According to SCAN, a Sc<sub>Nb</sub> center (3-fold site) in trigonal Nb<sub>4</sub>Ba<sub>5</sub>O<sub>15</sub> (#164) (1/4 substitution) has a net spin magnetisation per cell of 2 μB and a largest local spin magnetic moment μ<sub>spin</sub> of 0.559 μB.
According to hybrid DFT (HSE06), a Zr<sub>Ca</sub> center in tetragonal Al<sub>4</sub>AuPd<sub>3</sub>Ca<sub>2</sub> (#115) (1/8 substitution) has a DOS near E<sub>F</sub> (about ±0.4 eV) of 0.432 states/eV per atom.
According to DFT (r2SCAN), a Fe<sub>Rh</sub> center in tetragonal Co<sub>2</sub>RhNb (#123) (1/8 substitution) has a lattice parameter along the a axis of 3.716 angstrom, a lattice parameter c of 3.730 angstrom, an average distance from the dopant site to its 12 nearest neighbors of 2.610 angstrom and a ΔV/V (per-atom volumes) of 1.612 %.
At the DFT (PBEsol) level, the (101) surface of tetragonal Ga<sub>4</sub>ZnMn<sub>5</sub> (#123) (7.9 Å thick layer) shows an electron work function of 3.96 eV.
At the PBEsol+DMFT level, the (110) surface of orthorhombic Fe<sub>2</sub>KSe<sub>3</sub> (#63) (6.9 Å thick layer) shows a largest long-lived d-shell local moment in the paramagnetic state of 1.044 μB, a highest instantaneous on-site magnetic moment of the d electrons of 2.055 μB and a quasi-particle mass in units of the bare band mass of 2.550.
According to r²SCAN+D3(BJ)-ATM, a nanosheet of monoclinic CdPSe<sub>2</sub>S (#12) (number of layers: 1) has a hole effective mass m<sub>h</sub>* harmonically averaged over directions of 0.553 m₀.
At the HISS level, cubic Cs2RuCl6(110) (Fm-3m, cubic) (10.7 Å thick layer) shows an ionization potential (IP) of 7.77 eV.
According to DFT (r2SCAN), a S<sub>C</sub> center in cubic GaCo<sub>3</sub>C (#221) (1/7 substitution) has a lattice parameter along the a axis of 3.739 angstrom, an average distance from the dopant site to its 6 nearest neighbors of 2.084 angstrom and a ΔV/V (per-atom volumes) of 3.490 %.
According to r²SCAN+D3(BJ)-ATM+SOC, the (11-20) surface of hexagonal AuYSi (#186) (6.4 Å thick layer) has a calculated bandgap energy of 0.00 eV.
At the DFT (r2SCAN) level, a Bi<sub>Te</sub> center in rhombohedral LaCsTe<sub>2</sub> (#166) (1/14 substitution) shows a ΔE<sub>sub</sub> of 2.78 eV.
At the MACE-MPA-0 (machine-learned potential) level, a N<sub>O</sub> center in orthorhombic SnBa<sub>3</sub>O (#74) (1/6 substitution) shows a ΔE<sub>sub</sub> of 4.12 eV.
At the DFT (LDA) level, triclinic C<sub>3</sub>NH<sub>5</sub>Br (#2) (remark: doubtful: it relaxed to a cell whose proportions differ from the given one's by over 8%) shows a hole effective mass m<sub>h</sub>* harmonically averaged over directions of 1.657 m₀.